First-principles data

formula; symmetry; theory; average volume per atom [Å³/atom]
ZnMg3O4; Cmmm; PBEsol; 9.4
AlZnLiSc; F-43m; r2SCAN; 16.0